{"compound": "hexagonal LaZn5 (11-21) grown on tetragonal BAsO4 (100)", "method": "r2SCAN+rVV10", "minimum atom–atom distance between film and substrate [Å]": 1.87, "interface dipole potential [eV]": -1.17}